DFT-PBEsol gives Li3H3P2 [Pm] an E_form of -0.3 eV atom⁻¹.

DFT-r2SCAN gives PtIr2CuAl4 [P4mm] an E_form of -0.8 eV atom⁻¹.

DFT-r2SCAN gives ZrTi2S3Se3 [P3m1] (remark: doubtful: it includes the strain energy of another functional's geometry) an E_form of -1.5 eV atom⁻¹.

DFT (LDA) gives AlB₄N₅ [I4̄m2] (remark: doubtful: it includes the strain energy of another functional's geometry) an E_form of -1.7 eV atom⁻¹.